DFT results

PBE predicts that FeCoB2 (space group Pmn21) has a D(E) averaged from about 0.2 eV below to about 0.2 eV above EF of 0.556 states/eV per atom, an electron spin polarization in an energy window around EF of -66.60 % and a largest local magnetic moment (spin contribution) of 1.601 μB.
GFN1-xTB (tight binding) predicts that Si (space group I-43m) (uniaxial strain ε = +1.2% along [001]) has a calculated direct gap Eg,dir of 0.902 eV. As measured, unstrained Si (Fd-3m) has a smallest direct gap of 3.3 eV (298 K).